DFT results

* low-temperature LaIr2Si2 (001): DFT-r2SCAN E_surf 1.40 J m-2
* Sr7Sn23Sb2O32 [P1]: DFT-HSE06 calculated E_gap 0.63 eV
* Ti2TaN3 [P-3m1]: DFT-r2SCAN formation enthalpy -1.64 eV atom⁻¹
* Ba8Ta14WTcO48 [C2]: DFT-r2SCAN V/N 15.6 Å3/atom
* WMoB8 (10-12) [P-6m2]: DFT-r2SCAN E_surf 3.33 J m-2
* ThGa2Si2 [P6_3/mmc]: DFT-r2SCAN formation enthalpy -0.34 eV atom⁻¹
* hexagonal ZnS (11-20): the study of adsorption in HSE06 (starting from r²SCAN's structures) energy of adsorption of CO from the Heyd–Scuseria–Ernzerhof (HSE06) functional -0.23 eV
* Ba8ScHf3Ta4O24 [Pm-3m]: DFT-r2SCAN bulk modulus K 177 GPa
* Li8Zn2As2Se3 [R-3m]: r²SCAN+rVV10 V/N 17.5 Å3/atom
* NiMnO2 [R-3m]: r²SCANh Eg (r2SCANh) 2.95 eV, offset of the lowest direct bandgap above the fundamental bandgap with the r2SCANh hybrid functional 0.46 eV
* LiMgNiSb (110) [F-43m]: DFT-r2SCAN (remark: on (110), next to Mg and Ni) H2 dissociated-state energy with the fragments next to each other (r2SCAN meta-GGA) -0.46 eV
* Ca4AlTaO8 [P21/c]: DFT-r2SCAN V/N 12.3 Å3/atom
* NaY2Al3Hf2O12 [I4_1/acd]: DFT-r2SCAN shear modulus 83 GPa, Young modulus 210 GPa
* ScGaS3 [P3c1]: r²SCAN+rVV10 ρ 3.19 g/cm³, decomposition energy ΔEd (compound minus competing phases) 31 meV per atom, cohesive energy Ec 4.78 eV atom⁻¹
* CrMoO4 [P-42_1m]: r²SCAN+U ρ 5.53 g/cm³, decomposition energy ΔEd (compound minus competing phases) -14 meV per atom
* SrNb3O6 [P6_3/mcm]: DFT-r2SCAN V/N 14.1 Å3/atom